Simulation summary

Calculations on Pd2CuHg in I4/mmm with r2SCAN yield an average volume per atom of 15.4 Å³ per atom.
With r2SCAN, we obtain for orthorhombic Cs<sub>2</sub>PtS<sub>2</sub> in Immm an average volume per atom of 29.2 Å³ per atom.